DFT results

At the r2SCAN+rVV10//rev-vdW-DF2 level, the Mo(321) surface reaction Cp + O → cyclo[CCHCHCHCH] + OH (all species adsorbed) (remark: the same calculation in rev-vdW-DF2 missed its lab check) shows an activation barrier from the separately adsorbed reactants of 1.25 eV.
At the r2SCAN+rVV10//rev-vdW-DF2 level, the step in which adsorbed RuCl2(CO)3 and adsorbed Zn react to give adsorbed RuCl(CO)3 and adsorbed ZnCl on Ru(0001) (remark: the same calculation in rev-vdW-DF2 missed its lab check; only an estimate, as no saddle converged) shows an activation barrier from the separately adsorbed reactants of 0.41 eV.
At the r2SCAN+rVV10//rev-vdW-DF2 level, the reaction Rh(CH2CHCHCH2)(Cp)* + O* → Rh(CH2CHCHCH2)* + cyclo[CH(O)CHCHCHCH]* on Rh(111) (remark: the same calculation in rev-vdW-DF2 missed its lab check; a lower path, on which other bonds change too, may exist; only an estimate, as no saddle converged; the slab's lower magnetic state isn't used) shows an activation barrier from the separately adsorbed reactants of 1.61 eV.
According to rev-vdW-DF2, the elementary step Al(C<sub>2</sub>H<sub>5</sub>)<sub>3</sub>Cl* + Ti(CH<sub>3</sub>)Cl<sub>2</sub>* → Al(C<sub>2</sub>H<sub>5</sub>)<sub>2</sub>Cl* + Ti(C<sub>2</sub>H<sub>5</sub>)(CH<sub>3</sub>)Cl<sub>2</sub>* on the Al-terminated (110) surface of γ-TiAl (remark: this method missed its lab check) has an activation barrier from the separately adsorbed reactants of 0.31 eV.
According to RPBE//rev-vdW-DF2, the reaction of adsorbed Co(CH<sub>2</sub>CHCH<sub>2</sub>) with adsorbed H to give adsorbed Co and adsorbed CH<sub>3</sub>CHCH<sub>2</sub> on the Si-terminated (111) surface of CoSi<sub>2</sub> (remark: the saddle is only one stage's, and another may be higher; DFT didn't follow the whole path) has an activation barrier from the separately adsorbed reactants of 1.31 eV.
According to RPBE//rev-vdW-DF2, H<sub>2</sub>_ads + Cl_ads -> HCl_ads + H_ads on RhAl(110) (mixed Al/Rh-terminated) has an activation barrier from the separately adsorbed reactants of 1.22 eV.
At the optB88-vdW//rev-vdW-DF2 level, the step in which adsorbed CH<sub>3</sub>CCH and adsorbed O react to give adsorbed CH<sub>2</sub>CCH and adsorbed OH on W(110) (remark: the same calculation in rev-vdW-DF2 missed its lab check) shows an activation barrier from the separately adsorbed reactants of 1.78 eV.
According to optB88-vdW//rev-vdW-DF2, the step in which adsorbed NH<sub>3</sub> and adsorbed Cl react to give adsorbed NH<sub>2</sub> and adsorbed HCl on Ir(111) (remark: the same calculation in rev-vdW-DF2 missed its lab check) has an activation barrier from the separately adsorbed reactants of 1.86 eV.
At the RPBE//rev-vdW-DF2 level, AlH(CH<sub>3</sub>)<sub>2</sub>* + TiBr<sub>4</sub>* -> AlH(CH<sub>3</sub>)<sub>2</sub>Br* + TiBr<sub>3</sub>* on Al-terminated Al<sub>3</sub>Ti (110) (remark: the program warned about an electronic state) shows an activation barrier from the separately adsorbed reactants of 0.44 eV.
At the RPBE//rev-vdW-DF2 level, Al(N(CH<sub>3</sub>)<sub>2</sub>)3* + CoCl<sub>2</sub>* → Al(N(CH<sub>3</sub>)<sub>2</sub>)3Cl* + CoCl* on the Al/Co-terminated CoAl(110) surface (remark: the barrier may be far too high, as the path may not begin at the reactant's lowest pose) shows an activation barrier from the separately adsorbed reactants of 1.52 eV.
At the optB88-vdW//rev-vdW-DF2 level, the step in which adsorbed CH<sub>3</sub>N(CH<sub>2</sub>)CH<sub>2</sub>C(CH<sub>2</sub>)O and adsorbed O react to give adsorbed CH<sub>2</sub>N(CH<sub>2</sub>)CH<sub>2</sub>C(CH<sub>2</sub>)O and adsorbed OH on Cu(111) (remark: the same calculation in rev-vdW-DF2 missed its lab check) shows an activation barrier from the separately adsorbed reactants of 0.63 eV.
According to RPBE//rev-vdW-DF2, the reaction NH3* + I* → NH2* + HI* on N/Ti-terminated TiN(100) (remark: a lower minimum lies just before the saddle) has an activation barrier from the separately adsorbed reactants of 2.04 eV.
At the RPBE//rev-vdW-DF2 level, the reaction MoF5* + SiCl3* → MoF4* + SiCl3F* on Si-terminated Mo3Si(110) (remark: further bonds break past the saddle) shows an activation barrier from the separately adsorbed reactants of 0.90 eV.
According to RPBE//rev-vdW-DF2, the reaction MoF6* + Si* → MoF5* + SiF* on Si-terminated hexagonal MoSi2(10-11) (remark: the surface itself rearranges; a lower path, on which other bonds change too, may exist; only an estimate, as no saddle converged; further bonds break past the saddle) has an activation barrier from the separately adsorbed reactants of 1.17 eV.
According to RPBE//rev-vdW-DF2, the reaction acac* + HCOOH* → Hacac* + HCOO* on Co(0001) (Hacac: acetylacetone (enol), acac: acetylacetonate) has an activation barrier from the separately adsorbed reactants of 0.93 eV.
At the rev-vdW-DF2 level, the reaction RuCl4* + H* → RuCl3* + HCl* on Al-terminated RuAl(100) (remark: this method missed its lab check; only an estimate, as no saddle converged) shows an activation barrier from the separately adsorbed reactants of 2.72 eV.
According to r2SCAN+rVV10//rev-vdW-DF2, the SiH<sub>4</sub>* + F* -> SiH<sub>3</sub>* + HF* step on the Si-terminated TaSi<sub>2</sub>(10-12) slab (remark: the same calculation in rev-vdW-DF2 missed its lab check; the surface itself rearranges; the barrier may be far too high, as the path may not begin at the reactant's lowest pose) has an activation barrier from the separately adsorbed reactants of 1.70 eV.
According to RPBE//rev-vdW-DF2, the reaction Ni(dmap)* + H* → Ni* + Hdmap* on Ni/Si-terminated NiSi(111) (Hdmap: 1-dimethylamino-2-propanol, dmap: 1-dimethylamino-2-propoxide) (remark: the saddle is only one stage's, and another may be higher; a much lower path may exist; DFT didn't follow the whole path) has an activation barrier from the separately adsorbed reactants of 2.48 eV.
At the RPBE//rev-vdW-DF2 level, AlH(CH<sub>3</sub>)<sub>2</sub>* + TaF<sub>5</sub>* -> AlH(CH<sub>3</sub>)<sub>2</sub>F* + TaF<sub>4</sub>* on Al-terminated Al<sub>3</sub>Ta (110) shows an activation barrier from the separately adsorbed reactants of 0.68 eV.
At the r2SCAN+rVV10//rev-vdW-DF2 level, the reaction AlH3* + ScBr3* → AlH3Br* + ScBr2* on Al/Sc-terminated Al3Sc(111) (remark: the same calculation in rev-vdW-DF2 missed its lab check; the saddle is only one stage's, and another may be higher; DFT didn't follow the whole path; the top lies below the separated reactants or products) shows an activation barrier from the separately adsorbed reactants of 0.56 eV.